First-principles data

| compound | space group | system | functional | mean atomic volume [A^3/atom] |
|---|---|---|---|---|
| Nb1 O5 W1 | I4mm | at p = 4.5 GPa | PBE | 18.0 |